1. Rh(acac) adsorbed on Rh(111) precovered with 2.5 I per nm², 1.57 nm² cell, acac: acetylacetonate: rev-vdW-DF2 nearest-neighbour distance from adsorbate Rh to surface Rh 2.48 Å, shortest C–Rh bond length between adsorbate and surface 2.21 Å, shortest O–Rh bond length between adsorbate and surface 2.18 Å, longest C-C bond length in the adsorbate 1.51 Å, longest Rh-O bond length in the adsorbate 2.11 Å, longest C-O bond length in the adsorbate 1.36 Å